Simulation summary

* BaRh3Pb2 [P6/mmm]: AM05 DOS near EF (about ±0.2 eV) 0.442 states/eV per atom
* Pb2TiO4 [I4/mmm], on the lattice of Ca2TiO4: HSE03 calculated minimum direct band gap 1.963 eV
* Nb6MnMg [Pm-3], on the lattice of Nb6MnAl: HSE06 calculated energy band gap 0.0 eV
* RbGaBr6 [P1]: evGW0@r²SCAN calculated minimum direct band gap 5.584 eV